DFT results

compound, case, theory, remark, longitudinal acoustic velocity along c (open circuit) [km s⁻¹]
wurtzite Al0.67Sc0.33N containing 16.7 at.% gadolinium relative to total cations, "stress-free, one quasi-random Al24Sc16Gd8N48 cell", r2SCAN meta-GGA, -, 7.16
wurtzite Al0.83Sc0.17N containing 8.33 at.% yttrium relative to total cations, "stress-free, one quasi-random Al36Sc8Y4N48 cell", HSE06 hybrid DFT, -, 9.05
wurtzite GaN with Zn on 12.5% of the cation sites and Sn on 12.5% of the cation sites, "stress-free, one quasi-random Ga36Zn6Sn6N48 cell", DFT-LDA, not checked against measurements, 7.55
wurtzite ZnO with Mg on 33.3% of the cation sites, "(0001) film at +1% biaxial strain, one quasi-random Zn32Mg16O48 cell", DFT (PBEsol), not checked against measurements, 6.47
wurtzite ZnO containing 4.17 at.% magnesium relative to total cations, "stress-free, one quasi-random Zn46Mg2O48 cell", HSE06 hybrid DFT, not checked against measurements, 6.50
Zn-Si co-doped wurtzite Al0.75Sc0.25N with 4.17% Zn and 4.17% Si on the cation sites, "stress-free, one quasi-random Al32Sc12Si2Zn2N48 cell", r2SCAN+rVV10, -, 9.20
wurtzite ZnO with Na on 4.17% of the cation sites and Y on 4.17% of the cation sites, "stress-free, one quasi-random Zn44Na2Y2O48 cell", r2SCAN+rVV10, not checked against measurements, 6.18
Sr-Zr co-doped wurtzite AlN with 4.17% Sr and 4.17% Zr on the cation sites, "stress-free, one quasi-random Al44Sr2Zr2N48 cell", r2SCAN+rVV10, -, 10.09
wurtzite GaN with Zn on 4.17% of the cation sites and Sn on 4.17% of the cation sites, "stress-free, one quasi-random Ga44Zn2Sn2N48 cell", HSE06 hybrid DFT, not checked against measurements, 7.99
wurtzite GaN with Zn on 16.7% of the cation sites and Hf on 16.7% of the cation sites, "(0001) film at +2% biaxial strain, one quasi-random Ga32Zn8Hf8N48 cell", DFT (PBEsol), not checked against measurements, 6.09
cation-deficient wurtzite Zn0.67Mg0.33O with 2.08% of cation sites vacant to compensate Al on 4.17% of cation sites, "stress-free, one quasi-random Zn29Mg16Al2O48 cell", HSE06 hybrid DFT, not checked against measurements, 6.78
wurtzite GaN containing 8.33 at.% scandium relative to total cations, "(0001) film at -2% biaxial strain, one quasi-random Ga44Sc4N48 cell", DFT (PBEsol), not checked against measurements, 7.97
cation-deficient wurtzite AlN with 2.08% of cation sites vacant to compensate Si on 6.25% of cation sites, "(0001) film at -2% biaxial strain, one quasi-random Al44Si3N48 cell", DFT-LDA, not checked against measurements, 11.33
wurtzite AlN containing 16.7 at.% lanthanum relative to total cations, "(0001) film at -1% biaxial strain, one quasi-random Al40La8N48 cell", r2SCAN meta-GGA, not checked against measurements, 8.84
wurtzite AlN with La on 8.33% of the cation sites, "(0001) film at -3% biaxial strain, one quasi-random Al44La4N48 cell", DFT-LDA, not checked against measurements, 10.05
wurtzite GaN with Sc on 50% of the cation sites, "(0001) film at -1% biaxial strain, one quasi-random Ga24Sc24N48 cell", r2SCAN meta-GGA, not checked against measurements, 6.80
Zn-Zr co-doped wurtzite AlN with 4.17% Zn and 4.17% Zr on the cation sites, "stress-free, one quasi-random Al44Zn2Zr2N48 cell", DFT (PBEsol), -, 10.04
wurtzite GaN containing 41.7 at.% scandium relative to total cations, "(0001) film at +1% biaxial strain, one quasi-random Ga28Sc20N48 cell", DFT (PBEsol), not checked against measurements, 6.52
wurtzite AlN with Hf on 2.08% of the cation sites and C on 2.08% of the anion sites, "stress-free, one quasi-random Al47HfCN47 cell", r2SCAN+rVV10, -, 10.73
wurtzite AlN with O on 6.25% of the anion sites and compensating vacancies on 2.08% of the cation sites, "(0001) film at +1% biaxial strain, Al47N45O3 cell", DFT-LDA, not checked against measurements, 10.49
wurtzite AlN with Sr on 25% of the cation sites and Ti on 25% of the cation sites, "stress-free, one quasi-random Al24Sr12Ti12N48 cell", r2SCAN meta-GGA, -, 7.35
wurtzite Ga0.75Sc0.25N with Lu on 12.5% of the cation sites, "stress-free, one quasi-random Ga30Sc12Lu6N48 cell", r2SCAN meta-GGA, not checked against measurements, 6.28
Sr-Ge co-doped wurtzite GaN with 25% Sr and 25% Ge on the cation sites, "stress-free, one quasi-random Ga24Sr12Ge12N48 cell", r2SCAN meta-GGA, "not checked against measurements; the gap is narrow, which makes responses unsure", 6.46
"wurtzite AlN with Mg on 25% of the cation sites and Hf on 25% of the cation sites, with the dopants confined to every second basal plane", "stress-free, Al24Mg12Hf12N48 cell", DFT-LDA, -, 6.48
Mg-Nb co-doped wurtzite GaN with 4.17% Mg and 2.08% Nb on the cation sites, "stress-free, one quasi-random Ga45Mg2NbN48 cell", r2SCAN+rVV10, not checked against measurements, 8.01
Mg-Hf co-doped wurtzite AlN with 16.7% Mg and 16.7% Hf on the cation sites, "stress-free, one quasi-random Al32Mg8Hf8N48 cell", DFT (PBEsol), -, 7.42
Mg-Ta co-doped wurtzite AlN with 4.17% Mg and 2.08% Ta on the cation sites, "stress-free, one quasi-random Al45Mg2TaN48 cell", DFT-LDA, -, 10.29
wurtzite Al0.75Sc0.25N with Lu on 8.33% of the cation sites, "stress-free, one quasi-random Al32Sc12Lu4N48 cell", r2SCAN meta-GGA, -, 8.13
Mg-Sn co-doped wurtzite GaN with 8.33% Mg and 8.33% Sn on the cation sites, "stress-free, one quasi-random Ga40Mg4Sn4N48 cell", r2SCAN+rVV10, not checked against measurements, 7.80
Ca-Sn co-doped wurtzite GaN with 12.5% Ca and 12.5% Sn on the cation sites, "stress-free, one quasi-random Ga36Ca6Sn6N48 cell", r2SCAN+rVV10, not checked against measurements, 7.14
wurtzite Al0.75Sc0.25N containing 8.33 at.% lanthanum relative to total cations, "(0001) film at -1% biaxial strain, one quasi-random Al32Sc12La4N48 cell", r2SCAN+rVV10, not checked against measurements, 8.57
wurtzite GaN containing 33.3 at.% gadolinium relative to total cations, "(0001) film at +3% biaxial strain, one quasi-random Ga32Gd16N48 cell", r2SCAN meta-GGA, not checked against measurements, 5.83